formula	case	method	remark	computed mean energy of the minority-spin in-gap impurity band above the valence band maximum [eV]	computed onset of the impurity band in the gap (minority spin, VBM set to zero) [eV]	computed top of the spin-down (minority) in-gap impurity band, referenced to the valence band top [eV]	occupation of the minority-spin impurity band in the band gap [%]	Al-projected weight of the in-gap impurity band (minority spin) [%]	contribution from the neighbours of Al to the impurity band in the band gap (minority spin) [%]
diamond (Fd-3m structure) in which aluminum substitutes for 0.781% of the carbon atoms (1.4×10²¹ impurities per cubic centimeter)	periodic array of neutral dopants, at the undoped r2SCAN lattice, no spin-orbit coupling	DFT (r2SCAN)	not checked against measurements; its carriers are neither clearly free nor bound; the valence band edge is ill-defined	0.30	0.15	0.54	57	13	32